Simulation summary

* Al6CuNiRh2 in Amm2: PBEsol volume 13 Å^3/atom
* Ni3PtY4 in I4/mmm: r²SCAN density 7.661 g/cc, average nearest-neighbor distance ⟨d_NN⟩ 2.922 Å, lattice parameter a 4.815 Å, unit-cell edge length c 27.18 Å, mean distance between the platinum site and the 8 closest atoms 2.960 Å
* FeSeO4 in Cmcm: PBEsol (remark: not the ground state; doubtful) volume 11 Å^3/atom
* C6H6BrN in P21/m, at 1.5 GPa: PET-OMAD-S+D3(BJ) (machine-learned potential) (remark: without LO-TO splitting) highest-frequency Γ mode without LO–TO splitting 3120 cm^-1